NaMnN2 [#122] by r2SCAN → calculated electronic band gap 0.00 eV
Bi2TeSe2 [#160] by r2SCAN+rVV10 → ρ_calc 7.55 g/cm3, E_compound − E_competing phases 1 meV atom⁻¹, cohesive energy per atom 2.99 eV per atom; vs lab value: Bi2TeSe2 (tetradymite structure, R-3m): density = 7.94 g/cm³ (from X-ray cell)
GdAlC [#63] by r2SCAN → maximum local magnetic moment 6.93 μB, magnetic polarization J 1.63 T, abs((N_↑ − N_↓)/(N_↑ + N_↓)) at EF 27 %, energy of the lowest non-ferromagnetic order relative to the ferromagnetic state 8 meV per magnetic atom
NaZr2VSe4 [R-3m], element: Na by r2SCAN+rVV10 → energy above hull after full Na removal 102 meV atom⁻¹
LaMoO3 [R-3c] by r2SCAN+U → ρ_calc 7.01 g/cm3, E_compound − E_competing phases 27 meV atom⁻¹
FePdPt [#44] by PBE → maximum local magnetic moment 3.13 μB, magnetic polarization J 0.97 T, abs((N_↑ − N_↓)/(N_↑ + N_↓)) at EF 40 %, energy of the lowest non-ferromagnetic order relative to the ferromagnetic state 51 meV per magnetic atom
K4(CO3)(O2) [#4] by PBEsol → ρ_calc 2.23 g/cm3
CuZr3S6 [P1] by r2SCAN → ρ_calc 4.16 g/cm3, cohesive energy per atom 5.45 eV per atom, N(EF) 0.327 per eV per atom
Zr2BeSiS [#187] by r2SCAN → shear modulus μ 98.7 GPa, Young's modulus (Y) 239 GPa
MgNiSi2 [Cmcm] by PBE → net spin moment 0.00 μ_B/atom
silicon carbide (SiC) [#36] by r2SCAN → E_f -0.22 eV per atom; vs lab value: SiC (phase not stated): formation enthalpy = -65.3 kJ/mol (298 K)
BeGaBS4 [I-4] by HSEsol → calculated direct band gap 3.20 eV, ρ_calc 3.22 g/cm3
Li3Nd2LuSe4S2 [P-3m1] by r2SCAN (remark: 4f moments left out) → net spin moment 0.00 μ_B/atom
LiIn2AsSe2 [#119] by r2SCAN+rVV10 → E_f -0.80 eV per atom
LiSr2Be2N3 [C2/c] by PBE → net spin moment 0.00 μ_B/atom
Al2HfS4 [P-3m1] by an optimally tuned hybrid with spin-orbit coupling → calculated electronic band gap 1.88 eV
RhPtAg2Cd4 [#123] by r2SCAN+rVV10 → ρ_calc 11.60 g/cm3, E_compound − E_competing phases 10 meV atom⁻¹, cohesive energy per atom 3.14 eV per atom, N(EF) 0.37 per eV per atom
KBa2IO6 [#225] by r2SCAN, harmonic → r2SCAN wavenumber of the lowest Γ-point optical phonon (negative when imaginary) -114 cm^-1, largest vibrational wavenumber at the Brillouin-zone centre (r2SCAN, LO shift omitted) 740 cm^-1, min. cell-doubling phonon freq. (r2SCAN, imaginary as negative) -93 cm^-1, r2SCAN most negative phonon frequency (0 if no imaginary modes) -114 cm^-1, highest frequency in the r²SCAN phonon dispersion 753 cm^-1
NaOsO3 [#167] by r2SCAN → maximum altermagnetic spin splitting 0.18 eV, average altermagnetic spin splitting 0.042 eV, E(lowest non-altermagnetic order) − E(lowest altermagnetic order) 135.5 meV per magnetic atom
Rb2GeBr6 [#225] by r2SCAN → V/N 32.7 Å³ per atom
SrCd(O2)2 [#88] by HSE06 → calculated electronic band gap 3.69 eV
Lu5Cr3O12 [#14] by r2SCAN+U → ρ_calc 9.01 g/cm3, E_compound − E_competing phases 40 meV atom⁻¹
boron nitride (BN) [#194] by DD-RSH-CAM → calculated electronic band gap 6.94 eV; vs lab value: band gap = 5.9 eV (hexagonal, direct)
Tl2ZrO3 [#63] by HSEsol → V/N 18.3 Å³ per atom